{"compound": "4H-silicon carbide", "system": "P(C)–Ti(Si) complex, 4H polytype, charge 0, spin 1/2, on the quasi-cubic site of C and the quasi-cubic site of Si, about Cs symmetry, nucleus: Si with 4 C at 1.83 to 1.90 Å, 3.23 Å from the atom with the most spin, mean of 2 alike", "method": "DD-PBE0 on HSE06 geometries", "remark": "not fully relaxed; the isotropic part lacks core polarization", "isotropic hyperfine constant a(²⁹Si) [MHz]": -16.2, "anisotropic ²⁹Si hyperfine constant b (A∥ = a + 2b) [MHz]": -1.03}